According to DFT-HSE06, Ba2PtCu (space group R3m) (remark: doubtful) has a mean Fermi velocity of 4.187 10⁵ m/s.

At the HISS level, Hf2RuSi2(0 1 0) (space group C2/m) (4.0 Å thick layer) shows a calculated band gap of 0.00 eV.